| Compound | System | Method | Shortest nitrogen-molybdenum distance [angstrom] | Average atoms-in-molecules (AIM) charge of the N solutes [e] | Voronoi volume averaged over the nitrogen impurity atoms [Å^3] |
|---|---|---|---|---|---|
| nitrogen as an impurity at the asymmetrical 52.2° (3 -4 0)//(2 -11 10) boundary (Σ = 75) in b.c.c. molybdenum | lowest-energy decoration found, 5.37 solute atoms per nm² | r2SCAN | 1.98 | -1.48 | 10.2 |